## Mo1 Ni1 Np1 O6 (space group P-31c, trigonal)
hybrid DFT (HSE06) results
calculated smallest valence-to-conduction band separation at the same k-point: 1.18 eV

## Hg2 Se3 Zn1 (space group Cc, monoclinic)
hybrid DFT (HSE06) results
calculated smallest valence-to-conduction band separation at the same k-point: 0.57 eV
calculated band gap including spin-orbit coupling: 0.46 eV
calculated smallest same-k valence-to-conduction gap with SOC: 0.46 eV

## Ce2 Na1 Te4 Tl1 (space group P2/m, monoclinic)
r2SCAN+rVV10 results
calculated smallest valence-to-conduction band separation at the same k-point: 0.81 eV

## Mg1 Rh2 Se4 (space group Fd-3m, cubic)
DFT (r2SCAN) results
calculated smallest valence-to-conduction band separation at the same k-point: 0.98 eV

## O1 Po1 Zr1 (space group P4/nmm, tetragonal)
hybrid DFT (HSE06) results
calculated smallest valence-to-conduction band separation at the same k-point: 1.30 eV
calculated band gap including spin-orbit coupling: 0.20 eV
calculated smallest same-k valence-to-conduction gap with SOC: 0.61 eV

## Be2 F8 Pb1 Rb2 (space group R-3m, rhombohedral)
hybrid DFT (HSE06) results
calculated smallest valence-to-conduction band separation at the same k-point: 7.24 eV
calculated band gap including spin-orbit coupling: 6.46 eV
calculated smallest same-k valence-to-conduction gap with SOC: 6.53 eV

## CaNi(SO4)2 (space group C2/m)
hybrid DFT (HSE06) results
calculated smallest valence-to-conduction band separation at the same k-point: 5.66 eV

## vanadium(V) fluoride (space group Pnma, orthorhombic)
hybrid DFT (HSE06) results
calculated smallest valence-to-conduction band separation at the same k-point: 4.82 eV
calculated band gap including spin-orbit coupling: 4.78 eV